DFT results

| Crystal | Case | Theory | Remark | Result |
|---|---|---|---|---|
| N on O's site near the interface of amorphous Al2O3 on amorphous In3GaZn2O8 | 0.2 Å into the amorphous Al2O3 from interface 1, at a site bonded to 3 Al | HSE06 | one site in one model; shallow levels aren't counted | stable charge state at the VBM of amorphous In3GaZn2O8 2 e; equilibrium defect charge in the n-type limit, EF = EC of amorphous In3GaZn2O8 -1 e |
| an O vacancy with added S near the interface of amorphous HfO2 on amorphous In3GaZn2O8 | 0.1 Å into the amorphous HfO2 from interface 1 | HISS | one site in one model; shallow levels aren't counted; the defect moves or rebonds away from this site; includes a wider rearrangement of the stack; a more oxidized form may be more stable; its depth differs with its charge | stable charge state at the VBM of amorphous In3GaZn2O8 6 e |